Computed values

β-potassium borohydride (0 0 1) surface, thickness t = 16.3 Å
functional: PBEsol
electron affinity: 0.93 eV

monoclinic SnGeO$_3$ [P2$_1$/c]
functional: HSEsol+SOC
calculated smallest direct gap: 2.897 eV
hole mass (harmonic mean over directions): 1.232 m_e

akimotoite (MgSiO3) [R-3]
functional: DD-PBE0
calculated widest gap near the Fermi level: 9.845 eV
calculated gap between filled and empty levels: 9.845 eV
experiment: MgSiO3 (enstatite, Pbca): band gap 8.8 eV (300 K, normal-incidence specular reflectance)

cubic Nb$_{12}$SeS$_3$ [Fm$\bar{3}$]
functional: GFN1-xTB (tight binding)
volume: 19.3 Å³/atom

trigonal IrRuSrO$_6$ [P312], neutral interstitial H atom, 27-site supercell, all Δμ = 0 relative to the elemental phases
functional: r2SCAN+D3(BJ)
remark: doubtful
defect formation energy: -0.84 eV

orthorhombic cadmium metastannate, Bi atom occupying a Cd lattice site, 1-in-8 replacement
functional: HSE06
remark: doubtful
substitution energy: 1.59 eV

trigonal SnInY (11$\bar{2}$0) surface [P3m1], thickness t = 9.1 Å
functional: r2SCAN
mean distance to the nearest neighbour: 3.059 Å
distance between the film's outermost nuclei: 7.855 Å
shortest distance between two atoms: 2.891 Å

monoclinic BaP$_2$O$_4$H$_4$ [P2/c], neutral Ba vacancy, 44-site supercell
functional: DD-RSH-CAM
calculated widest gap near the Fermi level: 7.072 eV
calculated gap between filled and empty levels: 0.878 eV

HfZrVS6 [Cm], sheet, 1 layer
functional: rVV10
cleavage energy: 0.40 J/m2

tetragonal CuAg$_7$ [P4/mmm]
functional: PET-OMAD-S (machine-learned potential)
elastic constant C44: 58.53 GPa
Poisson's ratio (Hill average): 0.354
longitudinal speed of sound in a polycrystal: 3.974 km/s
transverse speed of sound in a polycrystal: 1.889 km/s
elastic Debye temperature: 251.2 K

rhombohedral Sr$_3$B$_2$O$_6$ [R$\bar{3}$c], Si atom occupying a B lattice site, 1-in-8 replacement
functional: r2SCAN
substitution energy: 2.11 eV

TiNbMo [P3m1], Ta substituting for Mo, 1 in 9
functional: HSE06
remark: doubtful: it includes the strain energy of another functional's geometry
substitution energy: 0.28 eV